With r2SCAN meta-GGA, we obtain for Sc₄NiRu₂Zn intermetallic (space group R3̄m) a computed band gap Eg of 0.00 eV. With r²SCAN+rVV10, we obtain for osmium oxide tetrafluoride (OsOF₄) (space group P2₁/c) an atomization energy per atom with SOC of 4.18 eV atom⁻¹. With r2SCAN meta-GGA, we obtain for Ta2VIr (space group P42/mmc) a real part of the dielectric function at 633 nm of 0.11 and an imaginary dielectric function ε2(633 nm) of 41. Calculations on C₁₆H₂₀Cl₂N₄O₄ (space group C2) with r²SCAN+rVV10 yield an electron effective mass mn* (density of states) of 4.8 m_e, an effective density of states for electrons at T = 300 K of 2.6e+20 cm^-3, a gap to the next-higher conduction band of 0.41 eV, an effective mass of holes of 6.2 m_e, a valence-band density-of-states effective mass of 7.8 m_e and an effective DOS Nv (T = 300 K) of 5.4e+20 cm^-3.